Calculated properties

TiP3N6 (P-62c) was studied in r2SCAN+rVV10, where its net moment equals 0.0 μB per atom.
the NaCdInBi2(310) surface (P2/m) was studied in r2SCAN+rVV10, where its work function equals 3.9 eV.
LaRhH6 (R-3m) (no spin) was studied in r2SCAN meta-GGA, where its calculated least direct gap equals 2.20 eV.
Within DFT (PBEsol), CoNi2P (I-4) is found to have a largest atomic moment of 1.17 μB, a magnetisation of 0.00 T, a size of the spin polarisation at Fermi level of 0.00 % and a lead of parallel spins over the best other order of -20 meV per magnetic atom.
ScGeNbO6 (P42nm) was studied in r2SCAN meta-GGA, where its volume equals 11 Å³ per atom.
Within r2SCAN+U, TiTaO3 (P1) is found to have a net moment of 0.0 μB per atom.
Within r2SCAN+U, Ti3Ru2Ir3Si2O20 (Cmmm) is found to have a volume of 10 Å³ per atom.
Within r2SCAN+DMFT at 600 K, CrV2O7 (I-4m2) (double counting: following, bands: r2scan, kelvin: 600) is found to have a magnetic ions' share of the states at the poorer edge of the gap by DMFT, taken as 0 if there is no gap or a wide band sets it of 0.00 %.